Calculated properties

| formula | space group | system | experiment | functional | remark | result |
|---|---|---|---|---|---|---|
| LaLuSe3 | C2/m | - | - | DFT-r2SCAN | - | E_f -2.10 eV per atom |
| MnFeBr4 | - | atomically thin sheet, +2% uniaxial strain in its plane, at right angles to a shortest lattice vector | - | RPBE | - | DOS at the Fermi level 0.841 states/eV per atom; spin polarisation of the electronic states near the Fermi level -100 %; max. atomic spin moment ms 4.361 Bohr magnetons |
| ZrTi3O8 | P1, triclinic | +0.5% biaxial strain in the (001) plane | - | SevenNet-l3i5 (machine-learned potential) | - | V/N 12.6 Å³/atom |
| Pt2SeTe | - | atomically thin sheet, on the lattice of Pt2STe | - | DFT (LDA) | - | average nearest-neighbour interatomic distance 2.489 Å; vertical distance between the top and bottom atoms 4.076 Å; ⟨dNN⟩ (Se site, 3-fold coordination) 2.413 Å |
| zinc-blende SnC | F-43m | - | - | DFT-HSE06 | doubtful: the pseudopotential, basis or grid may have caused an error | calculated direct gap Eg,dir 2.373 eV |
| TiO2 | Pnma, orthorhombic | +3% biaxial strain in the (001) plane | unstrained TiO2 (anatase, I41/amd): electron mass 1 m_e (single crystal) | GFN1-xTB (tight binding) | doubtful: it relaxed to a cell whose proportions differ from the given one's by over 8% | me* 2.32 m_e |
| VS2 | - | sheet, +1.5% uniaxial strain along a shortest lattice vector | - | PET-OMat-S (machine-learned potential) | - | energy difference ΔE with respect to the unstrained lattice 1.565 meV/atom; σ2D (uniaxial, tensile positive) 1.115 N/m |
| ZrPtP2Br2 | Pm | - | - | SevenNet-l3i5+D3(BJ) (machine-learned potential) | doubtful: it relaxed to a cell whose proportions differ from the given one's by over 8% | incompressibility 24 GPa |